| Compound | Symmetry | System | Theory | Remark | Surface energy σ [J m-2] |
|---|---|---|---|---|---|
| Ge2N2O(110) surface | Cmc2_1, #36 | film thickness 14.8 Å | r²SCAN | - | 1.51 |
| Pt2Ga3(0001) surface | P-3m1, #164 | film thickness 20.9 Å | PET-MAD-S 1.6 (machine-learned potential) | - | 1.25 |
| Zr2Ag(001) surface | I4/mmm, #139 | film thickness 11.9 Å | r²SCAN | doubtful: it includes the strain energy of another functional's geometry | 2.43 |
| L10 FeNi | P4/mmm | (110) surface, 8.7 Å film | SevenNet-0 (machine-learned potential) | - | 2.08 |
| MnCo(110) surface | Pm-3m, #221 | film thickness 9.9 Å | MEAM (force field) | - | 1.79 |
| TiVMnFe | P4mm | (110) surface, 6.1 Å film | AM05 | doubtful: it includes the strain energy of another functional's geometry | 3.28 |
| Pt2GeSi(100) surface | Pmma, #51 | film thickness 7.3 Å | PET-OMat-S (machine-learned potential) | - | 0.52 |
| CdZnSSe(11-20) surface | R3m, #160 | film thickness 10.0 Å | Stillinger-Weber (force field) | - | 0.85 |
| CaMn2Ge2(100) surface | I4/mmm, #139 | film thickness 5.9 Å | CHGNet 0.3.0 (machine-learned potential) | - | 0.93 |
| GeSc2SeTe3(100) surface | Imm2, #44 | film thickness 11.4 Å | PW91 | doubtful: it includes the strain energy of another functional's geometry | 0.14 |
| orthorhombic PtSi(100) surface | - | film thickness 11.2 Å | PBE | doubtful: it includes the strain energy of another functional's geometry | 1.51 |
| Ga3Al2P4As(010) surface | Cm, #8 | film thickness 5.8 Å | PBEsol | - | 0.93 |
| PdTe2(10-10) surface | P-3m1, #164 | film thickness 7.1 Å | LDA | doubtful: it includes the strain energy of another functional's geometry | 0.62 |
| CaGaGeH | P3m1 | (11-20) surface, 10.4 Å film | PBE+D3 | doubtful: it includes the strain energy of another functional's geometry | 0.96 |
| WMo | Cmmm | (100) surface, 9.4 Å film | PET-OMat-S (machine-learned potential) | - | 3.53 |
| ZrCrRu2(110) surface | P4/mmm, #123 | film thickness 8.9 Å | PBEsol | doubtful: it includes the strain energy of another functional's geometry | 2.23 |
| TiMoN(110) surface | I4_1md, #109 | film thickness 5.9 Å | PBEsol | - | 2.96 |
| TiNbCN(11-20) surface | P3m1, #156 | film thickness 8.9 Å | PBEsol | - | 2.63 |
| CdSiBi2(110) surface | I-42d, #122 | film thickness 11.5 Å | r2SCAN+D4 | - | 0.45 |
| RuPd2NiGe2(100) surface | P4/nmm, #129 | film thickness 3.6 Å | PBEsol | - | 1.61 |
| BaSnS2 | P21/c | (010) surface, 18.1 Å film | PBEsol | - | 0.23 |
| LaSbTe(100) surface | P4/nmm, #129 | film thickness 10.9 Å | MS2 | doubtful: it includes the strain energy of another functional's geometry | 0.93 |
| WMoGeSi3(010) surface | Amm2, #38 | film thickness 4.6 Å | r²SCAN | - | 2.15 |
| alpha-PbO2-type SnO2 | Pbcn | (100) surface, 4.7 Å film | r²SCAN | - | 1.85 |